Calculated properties

Formula  Space group  System  Theory  HSE06 diffusion barrier for interstitial copper along the most favourable path [eV]
ZrGeO4  I41/a  ion: Cu, by: interstitial, directions: 1  HSE06 (on a learned potential's structures, which DFT didn't relax again where its forces were small, with any size correction from that potential's own relaxations, and in HSEsol's lattice)  0.94